DFT results

| Crystal | Space group | Case | Method | Remark | c-axis resistivity–mean free path product [10⁻¹⁶ Ω m²] |
|---|---|---|---|---|---|
| ScPt2Sn | P4/mmm | - | DFT-PBEsol | - | 7.717 |
| NiRh2Ga3 | P4/mmm | using the IrRh2Ga3 cell parameters | DFT-r2SCAN | - | 11.07 |
| SrPd3Au2 | P6/mmm | - | DFT-r2SCAN | - | 13.05 |
| LaPtIn3 | I4mm | - | DFT-r2SCAN | - | 18.27 |
| MgMo2Au3 | P4/mmm | using the MgMo2Rh3 cell parameters | DFT-PBEsol | - | 21.92 |
| CaGeO | P4/nmm | on the lattice of CaGeN | DFT-PBEsol | - | 32.30 |
| AgAuIn4 | P4/mmm | - | DFT-PBEsol | - | 11.21 |
| Mg4AuCu | I422 | - | DFT-r2SCAN | - | 12.05 |
| MgHf2Ir3 | P4/mmm | - | DFT-PBEsol | - | 6.679 |
| Ta2SiP3 | P-4m2 | using the Hf2SiP3 cell parameters | DFT-r2SCAN | - | 74.54 |
| WMoPt2 | P4/mmm | using the WMoRh2 cell parameters | DFT-PBEsol | doubtful | 7.967 |
| Ti5Mo | P-3m1 | - | DFT-PBEsol | - | 8.011 |